Calculated properties

When Hf₃LaCaLiO₉ [No. 156] is calculated with DFT-PBE, the calculated band gap is 3.60 eV.